{"formula": "AlxGa1−xN (x = 0.25)/InxAl1−xN (x = 0.125) heterojunction, strained to GaN (0001)", "xc": "HSE06 with spin–orbit coupling", "remark": "this method failed a lab check: barrier for holes", "valence-band edge of the first layer above that of the second layer [eV]": 0.297}
{"formula": "TiSi/Ga2AsSb(001) interface", "xc": "DFT-r2SCAN", "γ_int [J/m^2]": 0.86}
{"formula": "ScPd3(110) grown on Li2Te(111)", "xc": "r2SCAN+rVV10", "remark": "this method failed a lab check: work of separation", "work of separation per unit area [J/m^2]": 1.52}
{"formula": "MgS1−xTex (x = 0.5625)/AlSb heterojunction, strained to AlSb (110)", "xc": "HSE06 with spin–orbit coupling", "remark": "this method failed a lab check: barrier for electrons", "conduction-band edge of the second layer above that of the first layer [eV]": 0.264}
{"formula": "amorphous Al0.8Zr0.2O1.6 on top of Ge7Sn", "xc": "r2SCAN with hybrid band edges", "remark": "a learned potential made the glass; this method failed its lab check", "conduction band discontinuity (barrier for electrons) [eV]": 3.314, "valence band discontinuity (barrier for holes) [eV]": 3.587}
{"formula": "Pt_Mo substitutional defect at the interface between MoSi2(001) and Si(110)", "case": "1.59×10¹⁴ per cm²", "xc": "DFT-r2SCAN", "remark": "a lone dopant may differ; an idealized interface; this method failed its lab check", "electron Schottky barrier height shift, doped minus undoped [eV]": 0.02}
{"formula": "2D heterostructure HfNCl/PtSe2", "xc": "r2SCAN+rVV10", "E_bind [meV/Å²]": 12.91, "van der Waals gap [Å]": 3.46, "potential step due to the interface dipole [eV]": -0.104}
{"formula": "Ta3Au on H-terminated diamond(110)", "xc": "DFT-r2SCAN", "γ_int [J/m^2]": 1.33}
{"formula": "LaOs2 on GaN(10-10)", "xc": "r2SCAN with HSE06 band edges", "remark": "this method failed its lab check", "φBn [eV]": 0.78, "φBp [eV]": 2.38}
{"formula": "largely disordered Ru3Lu electrode on amorphous HfO2, interfacial oxygen 2 nm⁻²", "xc": "r2SCAN with HSE06 band edges", "remark": "a learned potential made the glass; doubtful", "φBp [eV]": 3.955}
{"formula": "crystalline Ta3TiN4 electrode on amorphous Al2O3", "xc": "r2SCAN with HSE06 band edges", "remark": "a learned potential made the glass; doubtful", "φBp [eV]": 2.926}
{"formula": "TiRu(100) grown on AlF3(01-12)", "xc": "r2SCAN+rVV10", "remark": "this method failed a lab check: work of separation", "work of separation per unit area [J/m^2]": 1.26}
{"formula": "amorphous Si0.6Mg0.4O1.6 on top of GaN", "xc": "r2SCAN with hybrid band edges", "remark": "a learned potential made the glass", "valence band discontinuity (barrier for holes) [eV]": 1.236}
{"formula": "crystalline PtRe on amorphous ZrO2", "xc": "DFT-r2SCAN", "remark": "a learned potential made the glass; this method failed its lab check", "metal gate effective work function [eV]": 4.582}
{"formula": "MoSi2/GaP(100) interface", "xc": "r2SCAN with HSE06 band edges", "remark": "this method failed a lab check: a barrier's change between two contacts on one III–V crystal; this method failed a lab check: a barrier's change between two nitrides or other such compounds on Si or Ge", "φBn [eV]": 1.04, "φBp [eV]": 1.20}
{"formula": "In0.375Al0.25Ga0.375As0.1875Sb0.8125/In0.5Al0.5As on InAs0.625P0.375(001)", "xc": "HSE06 with spin–orbit coupling", "conduction-band edge of the second layer above that of the first layer [eV]": -0.289, "valence-band edge of the first layer above that of the second layer [eV]": 0.785, "theoretical bandgap of the first layer [eV]": 0.692, "theoretical bandgap of the second layer [eV]": 1.188}